Calculated properties

Ge5Si (Imm2, No. 44), (100) surface, 8.1 Å film with H-terminated surfaces by PBE0@PBE -> ionization potential 5.24 eV